adsorbed O atom on Ru(0001) in the presence of preadsorbed ethylcyclopentadienyl (1.9 nm⁻²), lateral cell area: 1.59 nm²; rev-vdW-DF2; minimum adsorbate–surface O–Ru distance: 2.00 Å